DFT results

Within HSE06 (partly with r2SCAN force constants) + T-matrix and Boltzmann transport, a substitutional cadmium impurity at the carbon site in 4H-silicon carbide in P6₃mc (polytype 4H, site C(h), charge state 0, 2 unpaired e⁻, avg. over directions) (remark: the same calculation in r2SCAN missed its lab check; leaves out scattering by the defect's spin or reorientation; from a small supercell, whose images affect the defect strongly) is found to have a threshold defect concentration (lowering the lattice thermal conductivity at 300 K by 10%) of 1.6e+18 cm⁻³ and a threshold defect concentration (lowering the lattice thermal conductivity at 300 K by 50%) of 2.4e+19 cm⁻³.

Within PBEsol (partly with r2SCAN force constants) + T-matrix and Boltzmann transport, Mg on C's site in C in Fd-3m (neutral, 2 unpaired electrons) (remark: the same calculation in r2SCAN missed its lab check; leaves out scattering by the defect's spin or reorientation; rough, as its spin state depends on the k-points; sensitive to a small gap between the defect's levels) is found to have a threshold defect concentration (lowering the lattice thermal conductivity at 300 K by 10%) of 5.4e+17 cm⁻³ and a threshold defect concentration (lowering the lattice thermal conductivity at 300 K by 50%) of 8e+18 cm⁻³.